DFT results

Gd2O3 [Ia-3], Ru_Gd (site 1 of 2), sublattice concentration 1/16
functional: DFT-r2SCAN
net magnetic moment of the simulation cell (spin only): 106 μB
highest spin magnetic moment among all atomic sites: 6.750 μB